DFT results

compound; system; functional; remark; result
uncovered (110) face of molybdenum; Ti atom (bonded to 4 Cl, and to 2 Mo of the surface) of intact adsorbed TiCl4, at a coverage of 0.89/nm²; PBEsol ΔSCF on r2SCAN+rVV10 geometries; "not checked against measurements; partly dissociated, with a bond stretched by over 18%; at best metastable, as a reacted form is lower; less sure for a transition metal in a compound"; XPS chemical shift of Ti 2p3/2 vs. Ti bonded to 4 Cl in TiCl4(g) (adsorbate-free surface work function added) -5.65 eV
bare TiN(100); "surface Ti atom (bonded to 5 N, and to N of the adsorbate; 0.1 Å below the adsorbate-free surface's top heavy atom) beside intact adsorbed NMe3, coverage 0.86 per nm²"; PBEsol ΔSCF on r2SCAN+rVV10 geometries; its lab check passed, but had no case like this; ΔBE(Ti 2p3/2) vs. the substrate peak 0.15 eV
clean (001) face of TiSi2 in the C54 structure; "surface Ti atom (bonded to H and 8 Si, and to C and Al of the adsorbate; 0.1 Å above the adsorbate-free surface's top heavy atom) beside intact adsorbed AlMe3, at a coverage of 0.64/nm²"; PBEsol ΔSCF on r2SCAN+rVV10 geometries; "its lab check passed, but had no case like this; the thin slab distorts; the surface is metastable, as it has a lower form; a bond of the surface opens"; ΔBE(Ti 2p3/2) vs. the substrate peak 0.64 eV
gaseous titanium tetrabromide (TiBr4); Ti atom (bonded to 4 Br), isolated molecular species; RPBE ΔSCF on r2SCAN+rVV10 geometries; less sure for a transition metal in a compound; Ti 2p3/2 XPS peak shift in binding energy, referenced to Ti with 4 bonded Cl neighbours in TiCl4 vapour -0.86 eV
amorphous InGaZnO4 surface with OH at an areal density of 6.9 nm⁻²; Ti atom (bonded to 4 N, and to O of the surface) of intact adsorbed Ti(NMe2)4, at a coverage of 0.86/nm²; PBEsol ΔSCF on r2SCAN+rVV10 geometries; "not checked against measurements; one small patch, and a learned potential made the glass; the surface is metastable, as it has a lower form; less sure for a transition metal in a compound"; core-level Ti 2p3/2 binding-energy shift (relative to Ti bonded to 4 N in gaseous Ti(NMe2)4) 0.06 eV
fluorinated anatase TiO2(001), with 4.7 terminal F per nm²; "surface Ti atom (bonded to 5 O; 1.6 Å below the surface's top heavy atom; one of 3 alike)"; HSE06 ΔSCF on r2SCAN+rVV10 geometries; "its lab check passed, but had no case like this; the real surface's full reconstruction is left out; less sure for a transition metal in a compound"; ΔBE(Ti 2p3/2) vs. the substrate peak -0.26 eV
amorphous SiO2 surface with OH at an areal density of 4.1 nm⁻²; Ti atom (bonded to 4 O, and to O of the surface) of intact adsorbed Ti(OMe)4, at a coverage of 0.69/nm²; PBEsol ΔSCF on r2SCAN+rVV10 geometries; "not checked against measurements; one small patch, and a learned potential made the glass; the surface is metastable, as it has a lower form; less sure for a transition metal in a compound"; core-level Ti 2p3/2 binding-energy shift (relative to Ti bonded to 4 O in gaseous Ti(OMe)4) 0.59 eV
bare Ir(111); "Ti atom (in Cl2Ti; bonded to 2 Cl, and to 4 Ir of the surface) of the adsorbed product of the step TiCl3* → TiCl2* + Cl* (earlier: TiCl4 dissociates at its bond to Cl), coverage 0.98 per nm²"; r2SCAN ΔSCF on r2SCAN+rVV10 geometries; "not checked against measurements; the product may have lower forms; less sure for a transition metal in a compound"; "XPS chemical shift of Ti 2p3/2 vs. Ti bonded to 4 Cl in TiCl4(g) (adsorbate-free surface work function added) -4.64 eV; Ti 2p3/2 binding-energy shift excluding final-state relaxation, with the pre-adsorption surface work function added (reference: Ti bonded to 4 Cl in gas-phase TiCl4) -1.32 eV; Ti 2p3/2 binding-energy shift due to final-state effects, relative to titanium bonded to 4 chlorine atoms in gaseous TiCl4, after adding the work function of the surface without adsorbates -3.32 eV"
pristine RuAl (110) facet; Ti atom (bonded to 4 N, and to Al of the surface) of intact adsorbed Ti(NMe2)4, at a coverage of 1.00/nm²; PBEsol ΔSCF on r2SCAN+rVV10 geometries; "not checked against measurements; less sure for a transition metal in a compound"; core-level Ti 2p3/2 binding-energy shift (relative to Ti bonded to 4 N in gaseous Ti(NMe2)4, after adding the adsorbate-free surface's work function) -0.52 eV
pristine AlN (10-10) facet; Ti atom (bonded to 4 Cl, and to 2 N of the surface) of intact adsorbed TiCl4, at a coverage of 1.08/nm²; HSE06 ΔSCF on r2SCAN+rVV10 geometries; "not checked against measurements; partly dissociated, with a bond stretched by over 18%; less sure, as electrons probably drifted into a level that the hole pulls down; less sure for a transition metal in a compound"; Ti 2p3/2 XPS peak shift in binding energy, referenced to Ti with 4 bonded Cl neighbours in TiCl4 vapour -2.68 eV